Crystal, Symmetry, Case, Functional, Remark, Result
Ir(100) bearing an acac adlayer, -, "1.19 nm² cell, acac: acetylacetonate", rev-vdW-DF2, -, "Φ(θ = 3.4 nm⁻²) 3.59 eV; mean net charge per adsorbate from Bader analysis, coverage 3.4 per nm² -0.71 e; Φ(θ = 5.0 nm⁻²) 4.92 eV; mean net charge per adsorbate from Bader analysis, coverage 5.0 per nm² -0.39 e"
PdSi, "Pnma, no. 62", "free-standing (100) nanofilm (thickness 1.68 nm), 24-atomic-layer slab, Si-terminated on both sides, unrelaxed spacing of 0.97 Å to the subsurface Pd layer", PBEsol on rescaled r2SCAN geometries, this method missed its lab check on elements' work functions, work function 4.99 eV
"niobium (110) surface, bare before adsorption, with 3.3 × 10¹⁴ Br atoms/cm² adsorbed", -, in-plane supercell area: 0.92 nm2, r2SCAN+rVV10, this method missed its lab check on level shifts, work function 4.25 eV; work function change relative to the unmodified surface -0.44 eV
Pt2Si, "I4/mmm, no. 139", "free-standing (001) nanofilm (thickness 1.29 nm), 9-layer slab, Si-terminated on both sides", PBEsol on rescaled r2SCAN geometries, this method missed its lab check on elements' work functions, work function 4.90 eV
W2N, "I41/amd, no. 141", "unsupported Ø 0.55 nm nanowire with [110] axial orientation, made, wire stoichiometry W8N4, 12 atoms in the 1D unit cell", PBEsol on rescaled r2SCAN geometries, this method missed its lab check on elements' work functions; partly reconstructed from the ideal cut, work function 4.19 eV